Calculated properties

r2SCAN ΔSCF on r2SCAN+rVV10 geometries predicts that a surface Si atom (bonded to 3 Si, and to O of the adsorbate; 2.0 Å below the adsorbate-free surface's top heavy atom) beside reacted N2O (turned into CH3N2O (with CH3 from the slab, on Si)) on CH3-terminated Si(111) (one CH3 per surface Si atom) (at a coverage of 0.87/nm²) (remark: other products may be lower) has a core-level Si 2p3/2 binding energy (from the vacuum level of the adsorbate-free surface, calibrated to one measured line) of 103.95 eV, a core-level Si 2p3/2 binding-energy shift (relative to the substrate's own line) of 0.90 eV, an initial-state part of the Si 2p3/2 shift (relative to the substrate's own line) of 0.63 eV and a final-state (screening) part of the Si 2p3/2 shift (relative to the substrate's own line) of 0.27 eV.
r2SCAN ΔSCF on r2SCAN+rVV10 geometries predicts that a surface Si atom (bonded to 4 N; 0.6 Å below the adsorbate-free surface's top heavy atom; one of 3 alike) beside intact adsorbed HNMe2 on pristine β-Si3N4(10-10) (at a coverage of 0.76/nm²) (remark: its lab check passed, but had no case like this; a bond of the surface opens) has a core-level Si 2p3/2 binding energy (from the vacuum level of the adsorbate-free surface, calibrated to one measured line) of 108.24 eV, a core-level Si 2p3/2 binding-energy shift (relative to the substrate's own line) of 0.85 eV, an initial-state part of the Si 2p3/2 shift (relative to the substrate's own line) of 0.95 eV and a final-state (screening) part of the Si 2p3/2 shift (relative to the substrate's own line) of -0.10 eV.
PBEsol ΔSCF on r2SCAN+rVV10 geometries gives a surface Si atom (bonded to 3 Ge, and to W of the adsorbate; 0.1 Å below the adsorbate-free surface's top heavy atom) beside the adsorbed product of the step Si-H* + WF6 → Si-WF5* + HF on Si0.5Ge0.5(100)-(2×1), with one H on each dimer atom (coverage 0.82 per nm²) (remark: its lab check passed, but had no case like this; one random arrangement of the alloy; the product may have lower forms; less sure, as electrons probably drifted into a level that the hole pulls down) a core-level Si 2p3/2 binding energy (from the vacuum level of the adsorbate-free surface, calibrated to one measured line) of 104.19 eV and a core-level Si 2p3/2 binding-energy shift (relative to the substrate's own line) of 0.11 eV.
HSE06 ΔSCF on r2SCAN+rVV10 geometries gives a Si atom (in SiH2; bonded to 2 H, and to 2 O of the surface) of reacted SiH2 (turned into H3OSi (with OH from the slab, on O)) on amorphous HfO2 with 6.7 OH per nm² (coverage 0.84 per nm²) (remark: its lab check passed, but had no case like this; one small patch, and a learned potential made the glass; other products may be lower; less sure, as electrons probably drifted into a level that the hole pulls down) a core-level Si 2p3/2 binding energy (from the vacuum level of the adsorbate-free surface, calibrated to one measured line) of 106.00 eV.
RPBE ΔSCF on r2SCAN+rVV10 geometries gives a surface Si atom (bonded to Si and 4 Ti, and to Zr of the adsorbate; 0.3 Å below the adsorbate-free surface's top heavy atom) beside intact adsorbed Zr(NMe2)4 on TiSi2(001) (Strukturbericht C54, clean surface) (at a coverage of 0.64/nm²) (remark: its lab check passed, but had no case like this; the thin slab distorts; the surface is metastable, as it has a lower form; a bond of the surface opens) a core-level Si 2p3/2 binding energy (from the Fermi level, calibrated to one measured line) of 98.80 eV and a core-level Si 2p3/2 binding-energy shift (relative to the substrate's own line) of -0.27 eV.
RPBE ΔSCF on r2SCAN+rVV10 geometries predicts that a surface Si atom (bonded to 4 Ni and Si, and to Sn of the adsorbate; 0.1 Å above the adsorbate-free surface's top heavy atom) beside intact adsorbed Sn(NMe2)4 on bare NiSi (010) substrate (Pnma axes, b < a, c) (at a coverage of 0.44/nm²) (remark: its lab check passed, but had no case like this; the thin slab distorts; the surface is metastable, as it has a lower form; at best metastable, as a reacted form is lower) has a core-level Si 2p3/2 binding energy (from the Fermi level, calibrated to one measured line) of 99.12 eV and a core-level Si 2p3/2 binding-energy shift (relative to the substrate's own line) of -0.56 eV.